r²SCAN with spin-orbit coupling in second variation run on PbMn4O5 (space group R-3m) finished: orbital moment of the most magnetic atom in r2SCAN = 0.001 μB
r²SCAN with spin-orbit coupling in second variation run on Ta4FeNiB4 (space group P4/mnc, #128) finished: orbital moment of the most magnetic atom in r2SCAN = 0.085 μB
r²SCAN with spin-orbit coupling in second variation run on MnPtF6 (space group R-3, #148) finished: orbital moment of the most magnetic atom in r2SCAN = -0.007 μB
r²SCAN with spin-orbit coupling in second variation run on NaRuCl6 (space group R-3m, #166) finished: orbital moment of the most magnetic atom in r2SCAN = 0.011 μB
r²SCAN with spin-orbit coupling in second variation run on Ca3AgRuO6 (space group R-3c, #167) finished: orbital moment of the most magnetic atom in r2SCAN = -0.014 μB